* RbBaHgBi in F-43m, (110) surface, 11.9 Å film: PBEsol CBM depth below vacuum 2.0 eV